## monoclinic Ga$_{2}$O$_{3}$, Fe incorporated on the Ga sublattice (Fe$_\text{Ga}$), 4i Wyckoff site, 6 O neighbours, mean distance 2.00 Å
r2SCAN results
remark: this charge state isn't settled
Q$_{Bader}$(Fe), q = +1: 1.85 e